Computed values

With r2SCAN ΔSCF on r2SCAN+rVV10 geometries, we obtain for a surface Mo atom (bonded to 10 Mo, and to 2 C and Mo of the adsorbate; 0.2 Å above the adsorbate-free surface's top heavy atom; one of 3 alike) beside intact adsorbed Mo(C6H6)2 on adsorbate-free Mo(110) (adsorbed at an areal density of 0.89/nm²) (remark: its lab check passed, but had no case like this; partly dissociated, with a bond stretched by over 18%) a Mo 3d5/2 binding energy (referenced to the Fermi level, calibrated to one measured line) of 228.01 eV, a ΔEB(Mo 3d5/2) relative to the substrate line of 0.11 eV, an initial-state contribution to the substrate-referenced molybdenum 3d5/2 binding-energy shift of 0.17 eV and a relaxation contribution to the Mo 3d5/2 chemical shift with respect to the substrate peak of -0.06 eV.